hexagonal close-packed titanium(11-20) (5.9-Å-thick slab) was studied in DFT-PBE, where its γ_surf equals 1.90 J/m^2. Experimentally, Ti (P63/mmc) has a mean surface energy of 1.7 J/m².
tetragonal BaSrBi5Sb in P4/mmm, #123 was studied in DFT-PBE, where its calculated band gap equals 0.00 eV.